{"formula": "interstitial H near the interface of orthorhombic Hf0.5Zr0.5O2(100) on amorphous Al2O3", "case": "1.4 Å into the amorphous Al2O3 from interface 1, bonded to 1 O at charge +1, bonded to 1 Hf + 1 Zr at charge -1", "xc": "HISS", "remark": "one site in one model; its depth differs with its charge; the same calculation in HSE06 missed its lab check", "transition level above valence band of orthorhombic Hf0.5Zr0.5O2 (+1/-1) [eV]": 4.93}